First-principles data

Crystal	Space group	Case	Functional	Remark	Formation energy E_f [eV]
CaMg₂Pt	Pnma, no. 62	neutral Ca on the Pt site (Ca_Pt), 32-atom cell, from the pure elements	PET-OMAD-S (machine-learned potential)	-	4.0
SrCa₂YPd	P4/mmm, no. 123	neutral Sr self-interstitial (Srᵢ), 30-atom cell, from the pure elements	GGA-PBEsol	-	0.2
TiNb2WAl12	Cmm2	neutral W-on-Nb antisite (site 2 of 2), 48-atom cell, from the pure elements	HSE	doubtful: it includes the strain energy of another functional's geometry	1.3
GaBPSb	Cm	neutral Sb vacancy (site 2 of 3), 24-atom cell, from the pure elements	HSE	doubtful: it includes the strain energy of another functional's geometry	2.0
SnGe₄	Cm, no. 8	neutral Ge vacancy (V_Ge) (site 3 of 8), 30-atom cell, Ge-rich	GGA-PBEsol	doubtful: a label or description may not fit the structure that was computed	1.7
CaNiRuGe₂	I-4m2, no. 119	neutral Ni on the Ge site (Ni_Ge), 25-atom cell, from the pure elements	r2SCAN+rVV10	-	1.9
Ni₄AuAgIn₆	P2/m, no. 10	neutral Au on the In site (Au_In) (next to 1 Ag, 1 Au, 3 In and 4 Ni), 36-atom cell, from the pure elements	r²SCAN	-	0.5
BaPtPd2Ga4	R-3m	neutral Pd-on-Ga antisite (4-fold site), 32-atom cell, from the pure elements	r2SCAN+SOC	doubtful: it includes the strain energy of another functional's geometry	0.5
Mg₄Cu₅Zn	P4/mmm, no. 123	neutral Mg on the Zn site (Mg_Zn), 40-atom cell, from the pure elements	SOGGA	doubtful: it includes the strain energy of another functional's geometry	0.1
Mg₃HfPd₄	I4/mmm, no. 139	neutral Pd on the Mg site (Pd_Mg) (next to 4 Hf, 2 Mg and 8 Pd), 32-atom cell, from the pure elements	r²SCAN	-	0.6
Sc₂HfSiO₇	Cm, no. 8	neutral O vacancy (V_O) (site 2 of 5), 44-atom cell, from the pure elements	r2SCAN+D3(BJ)-ATM	-	6.9
La₂Ni₃ZnSi₄	P-4m2, no. 115	neutral Si on the Ni site (Si_Ni) (4-fold site), 30-atom cell, from the pure elements	GGA-PBEsol	-	0.2
Cd3Zn2S3Te2	I-4m2	neutral Zn vacancy, 30-atom cell, from the pure elements	r²SCAN	-	2.9
SnGeSSe₃	P3m1, no. 156	neutral S on the Sn site (S_Sn) (next to 3 S and 3 Se), 36-atom cell, from the pure elements	MS-PBEl	doubtful: it includes the strain energy of another functional's geometry	2.6
SrAl	Cmcm, no. 63	neutral C interstitial (Cᵢ), 32-atom cell, Al-rich	optB88-vdW	doubtful: it includes the strain energy of another functional's geometry	0.8
Pt₂Cu	P-1, no. 2	neutral Pt vacancy (V_Pt) (site 2 of 4), 36-atom cell, Pt-rich	HSE	doubtful: it includes the strain energy of another functional's geometry	1.4
Ta₃Mo₅	Im-3m, no. 229	neutral Mo vacancy (V_Mo) (next to 8 Mo), 32-atom cell, Mo-rich	SevenNet-0 (machine-learned potential)	-	3.1
SnGe₁₀Si	Cm, no. 8	neutral Ge vacancy (V_Ge) (site 4 of 10), 36-atom cell, from the pure elements	r²SCAN	doubtful	2.5
NbWMo₂Si₈	I4/mmm, no. 139	neutral Si vacancy (V_Si) (next to 4 Mo, 1 Nb and 5 Si), 24-atom cell, from the pure elements	MACE-MPA-0 (machine-learned potential)	-	2.2
Ca3TlN	Pm-3m	neutral Ca-on-Tl antisite, 40-atom cell, from the pure elements	HSE	doubtful: it includes the strain energy of another functional's geometry	1.6
Sr₂MgCu₃As₄	P-4m2, no. 115	neutral Cu vacancy (V_Cu) (5-fold site), 40-atom cell, from the pure elements	PET-OMat-S (machine-learned potential)	-	0.3
Cd₄SeTe₃	Pc, no. 7	neutral Cd on the Te site (Cd_Te) (site 3 of 3), 32-atom cell, from the pure elements	GGA-PBEsol	doubtful	2.5
IrRhCuSi	F-43m, no. 216	neutral Cu on the Rh site (Cu_Rh), 32-atom cell, from the pure elements	PET-OMat-S (machine-learned potential)	-	0.9
Ti₃CuAl₂	P2/m, no. 10	neutral Al vacancy (V_Al) (site 2 of 3), 24-atom cell, from the pure elements	r²SCAN	-	2.9